crystal  space group  case  theory  remark  substitution energy [eV]
Zr₅GaSn₃  P6₃/mcm, No. 193  Ta_Zr (8-fold site), sublattice concentration 1/20  PBEsol  -  0.9
In₃AlP₂Sb₂  Cmm2, No. 35  Sn_Sb, sublattice concentration 1/8  LDA  doubtful: it includes the strain energy of another functional's geometry  0.9